According to LDA, HRhS2 (Pmn21) (+1.6% biaxial strain parallel to (010), zero out-of-plane strain) has a theoretical band gap of 0.38 eV.
According to r2SCAN, Ni5Cu7 (P3m1) (-1.2% biaxial strain in the (0001) plane) (remark: doubtful: the run may have ended in a false, metastable or unconverged electronic or spin state) has a spin polarization around the Fermi energy of -40.10 %.
At the r²SCAN+D3(BJ) level, C14H12F12I2N2 (P-1) (at 6 GPa) shows a lowest optical phonon frequency at Γ (imaginary shown as negative) of 44.12 cm^-1.
According to r2SCAN, SnGe2Si2 (Imm2) has a cell parameter a of 4.060 Å, a lattice parameter b of 4.064 Å, a unit cell dimension c of 28.91 Å, a calculated density of 4.458 g cm⁻³, a mean nearest-neighbour (NN) spacing of 2.462 Å and a shortest bond length from Si to its first coordination sphere of 2.406 Å.
At the r2SCAN level, Cu2Co5Cr (I4/mmm) (remark: doubtful) shows a C13 of 129.7 GPa, a C33 of 252.1 GPa, a C44 of 128.2 GPa, a highest spin moment of any atom of 2.971 μB and a Poisson's ratio ν_H in the Hill approximation of 0.367.
According to HSE06@PBE, NbHfPbNaO6 (F-43m) has a theoretical minimum direct band gap of 4.525 eV.
At the HSE06 level, V2PbSrO8 (P-3) shows a theoretical minimum direct band gap of 3.931 eV.
According to HSE06, GaCuZn2Se4 (Amm2) has a theoretical band gap of 0.18 eV.